Formula	Case	Functional	Remark	Result
α-GaN	vacancy-lithium pair (VN–LiGa), charge 0, spin 1/2, about Cs symmetry, nucleus: Ga with 4 N at 1.93 to 1.99 Å, 5.27 Å from the atom with the most spin, mean of 2 alike	hybrid DFT (HSE06)	this charge is never the stable one; rough, as it's sensitive to the k-mesh; the isotropic part lacks core polarization	Fermi contact term for ⁶⁹Ga 24.9 MHz; anisotropic part (A∥ − a_iso)/2 of the ⁶⁹Ga hyperfine interaction 1.82 MHz
amorphous ternary oxide containing gallium and zinc in a mole ratio of 1 to 1	Ga atom (neighbours O at 1.85, 1.85 and 1.92 Å; H at 1.54 Å; nearest metal Ga at 3.08 Å; 1.54 Å from the defect) at an O vacancy holding two H (charge 0; as two H on metals; the missing O was bonded to 2 Ga and 1 Zn; nearest metals Ga at 1.7 Å, Ga at 2.9 Å, Ga at 3.1 Å, Zn at 3.6 Å and Ga at 3.7 Å)	LAK on r2SCAN geometries	such values missed their lab check; a learned potential made the glass; includes a lasting rearrangement of the glass	C_Q(⁷¹Ga) -28.4 MHz; quadrupolar asymmetry parameter η_Q 0.70
bare β-Ga2O3(010)	surface Ga atom (bonded to 5 O; 1.7 Å below the adsorbate-free surface's top heavy atom) beside reacted B2H6 (split into B2H5 (on O) and H (on Ga)), coverage 0.73 per nm²	PBEsol ΔSCF on r2SCAN+rVV10 geometries	its lab check passed, but had no case like this; the surface is metastable, as it has a lower form; other products may be lower	gallium 2p3/2 core-electron binding energy shift (ΔCEBE) from the same level in the substrate 0.07 eV
extra Au atom in fluorosilicate glass (SiOF) with 7% F	q = -1, E_F = E_g/2 above the VBM, average of the lowest-energy sites of all cells	DFT (r2SCAN)	not checked against measurements; the glass is a bond-switching model	insertion energy relative to bulk Au 3.78 eV; solution energy referenced to the isolated Au atom 0.35 eV